Crystal; Symmetry; Case; Method; Remark; Result
Ti₃Al(0001)/Ba₃P₂O₈(0001) interface; -; -; r2SCAN+rVV10 with HSE06 band edges; this method failed a lab check: a barrier's change between two metals on one substrate; "barrier height ΦBn 1.51 eV; barrier height ΦBp 5.55 eV"
LiBr(100)/MgAl₂O₄(110) junction; -; -; r2SCAN+rVV10; -; "ideal work of separation 0.878 J m-2; shortest nearest-neighbour distance across the interface 1.84 Å; interface dipole (ID) 0.124 eV"
junction between Hg₀.₁₈₇₅Cd₀.₈₁₂₅S₀.₅Se₀.₅ and ZnTe, coherently strained to (110)-oriented ZnTe; -; -; HSE06+SOC; -; "CBO (second layer relative to the first layer) 1.55 eV; VBO (first layer relative to the second layer) -0.811 eV; theoretical band gap of the first layer 1.25 eV; theoretical band gap of the second layer 1.99 eV"
R-3c ScBO3(10-11) on P42/mnm TiO2(101), fit 2; -; -; r2SCAN+rVV10; -; "ideal work of separation 1.23 J m-2; shortest nearest-neighbour distance across the interface 1.87 Å; interface dipole (ID) 0.0299 eV"
AgAlTe₂(101)/MnTe(112̄0) junction; -; -; r2SCAN+rVV10; -; "ideal work of separation 0.472 J m-2; shortest nearest-neighbour distance across the interface 2.83 Å; interface dipole (ID) -0.0878 eV"
P-4m2 AlInP2(100) [zincblende (110)] on R-3c Al2O3(0001); -; -; r2SCAN+rVV10; -; "ideal work of separation 1.05 J m-2; shortest nearest-neighbour distance across the interface 1.84 Å; interface dipole (ID) 1.60 eV"
Ti₈W₇; #136; (1 0 0) face; DFT (r2SCAN); -; γ_surf 2.49 J m-2
ThN(100)/Ba₃TiS₅(001) junction; -; -; r2SCAN+rVV10; this method failed a lab check: work of separation; ideal work of separation 0.781 J m-2